Calculations on the aqueous equilibrium [SnF2(OH)2(H2O)2] ⇌ [SnF2(OH)3(H2O)]⁻ + H⁺ with r²SCAN-D4/SMD//B3LYP-D4 with no outer waters and a literature proton hydration energy (remark: the same calculation in ωB97M-V/SMD missed its lab check; the method's mean absolute error on like measurements is 4.0 log units) yield a pKa (25 °C) of 2.8.